DFT results

According to r2SCAN, iron on the germanium site in A15 Cr3Ge (1 in every 8 substituted) has a ΔE_sub of 1.05 eV.

According to HSE06, the (10-10) surface of NiGaF6 in R-3 (4.2 Å film) has a net magnetic moment μ of 0.29 μ_B/atom.

At the r2SCAN level, a (110) slab of TiCrIrZn in F-43m (6.4-Å-thick slab) (remark: doubtful) shows a surface formation energy of 2.31 J/m^2.

At the HSE06 level, a (001) slab of Mg4ScSe5 in I4/mmm (13.7-Å-thick slab) shows an electron work function of 2.70 eV.

According to r²SCAN+rVV10, a neutral Al vacancy (next to 3 Al, 12 Co and 1 Nb) in NbMoCo8Al2 in P3m1 (36-atom cell) (remark: doubtful) has a total spin moment per cell of 40.53 Bohr magnetons.

According to r²SCAN+D3(BJ), a sheet of NbSeTe in R3m (3-layer) has a calculated band gap of 0.00 eV.

According to r2SCAN, a (11-20) slab of Ti4SnC2P in P-6m2 (6.3-Å-thick slab) has an electron work function of 3.74 eV.

According to HSE06, molybdenum on the tungsten site (site 1 of 3) in ditungsten trinitride in Cm (1 in every 12 substituted) (remark: doubtful: it includes the strain energy of another functional's geometry) has a ΔE_sub of -0.06 eV.